First-principles data

With HSE06 hybrid DFT, we obtain for a (11-20) slab of MgIr2Zn6 (#166) (7.3 Å slab) an E_vac − EF of 4.03 eV.

With r2SCAN meta-GGA, we obtain for neutral V_Co in CoCuAl6 (#47) (32-atom simulation cell, with respect to the elemental phases) a defect formation energy of 1.27 eV.